[GW (G₀W₀@r2SCAN)] Sr3ScRhO6 [R-3c]: theoretical E_g^dir = 4.39 eV, renormalisation factor Z at the valence-band maximum = 0.76, Z factor at the conduction band edge = 0.77, theoretical E_g (with SOC) = 4.35 eV, theoretical E_g^dir (with SOC) = 4.37 eV
[r2SCAN+U] Li4Co3OF11 [P1]: effective mass of electrons (14° from the normal to the a–c plane) = 16 m₀